{"compound": "the intermediate in the aqueous cleavage of the Si-Ge bond of SiH2(GeH3)-GeH3 (a cluster model of SiGe) by F⁻", "system": "no further explicit waters, etchant at 1 mol/L, associative path; at this point: adduct", "method": "B3LYP-D4/C-PCM", "Si-Ge distance (bond to the leaving group) [Å]": 2.604, "Si-F distance (new bond) [Å]": 1.768, "angle between the new bond and the bond to the leaving group [degrees]": 177}
{"compound": "wurtzite gallium nitride", "space_group": "P6₃mc", "system": "Sn-H pair (Sn_Ga–Hᵢ), net spin 1 μB at charge +1 and 0 μB at charge 0, in a metastable form at charge +1", "method": "DD-r2SCAN", "remark": "one charge is never the lowest (negative U); such values missed their lab check", "emission width at 0 K (electron capture at charge +1) [eV]": 0.59, "emission width at 0 K (hole capture at charge 0) [eV]": 0.42}
{"compound": "Ge(111), with one H on each top Ge atom", "system": "etch step (*Ge)SiHCl2 + HF(g) → *GeH + SiHCl2F(g) (HF breaking the last Si-Ge back bond), 1.25 nm² cell", "method": "HSE06-D3(BJ)//r2SCAN+rVV10 with a ωB97M-V cluster correction", "remark": "r2SCAN+rVV10 missed its lab check on barriers", "activation barrier (from the adsorbed state) [eV]": 1.70, "transition-state energy (relative to the separated reactants) [eV]": 1.51, "reverse barrier (from the adsorbed products) [eV]": 2.67}
{"compound": "GaF₃ (bulk)", "space_group": "R-3c", "system": "etch reaction GaF3(s) + 2 PEt3(g) → GaF3(PEt3)2(g)", "method": "HSE06-D3(BJ)//r2SCAN+rVV10", "remark": "only r2SCAN+rVV10 has a lab check's verdict", "overall reaction energy per atom removed [eV]": -0.13}
{"compound": "clean Cu₂O(111) surface", "system": "ordered monolayer of the carboxylic acid C8H8O2 (R-COOH → RCOO* + H*, R = benzyl, H* on a surface anion), 3.23 molecules per nm², 1 per cell", "method": "BEEF-vdW on rev-vdW-DF2 geometries", "remark": "not checked against measurements; a non-stoichiometric surface may be more stable; protons moved, so the layer isn't quite the equation's product; includes a rearrangement of the surface", "reaction energy per molecule (from the uncoated surface and the gas, negative if favourable) [eV]": -1.57}
{"compound": "α-quartz SiO₂(101̄0) surface with 7.6 vicinal Si-OH groups per nm²", "system": "etch step (*O)2SiF2 + Cl2(g) → (*O)SiClF2 + *OCl (Cl2 breaking the Si-O back bond; once the site has reacted with 1 HF), 1.31 nm² cell", "method": "r2SCAN+rVV10", "remark": "this method missed its lab check on barriers; a lower path may exist", "activation barrier (from the adsorbed state) [eV]": 3.08, "transition-state energy (relative to the separated reactants) [eV]": 2.70, "reverse barrier [eV]": 0.77, "overall barrier (largest rise from any state to a later one) [eV]": 3.08}
{"compound": "wurtzite aluminum nitride", "system": "Os at the Al position (OsAl), charge +2, spin 1/2, about Cs symmetry, nucleus: Os with 4 N at 1.87 to 2.01 Å, part of the defect and with the most spin", "method": "HSE06", "remark": "transition-metal guests' couplings missed their lab check; much of the isotropic part may be the PAW potential's error; the PAW potential made test molecules' isotropic parts too large; the orbital term is left out, and may be large; the isotropic part lacks core polarization; in a test radical the isotropic part was over 25% off the all-electron value", "principal ¹⁸⁹Os hyperfine value (smallest in size) [MHz]": -166, "principal ¹⁸⁹Os hyperfine value (middle in size) [MHz]": -173, "principal ¹⁸⁹Os hyperfine value (largest in size) [MHz]": -386}
{"compound": "first intermediate in the aqueous cleavage of the Si-N bond of Si(NHSiH3)2(OH)-NHSiH3 (a cluster model of silicon nitride) by HO2⁻ (keeping its O-O bond)", "system": "3 further explicit waters, etchant at 1 mol/L, associative path; at this point: adduct", "method": "ωB97M-V/SMD//B3LYP-D4", "Si-N Wiberg bond order (bond to the leaving group)": 0.67, "intrinsic atomic orbital charge on the central Si [e]": 1.73, "intrinsic atomic orbital charge on the leaving N [e]": -1.16}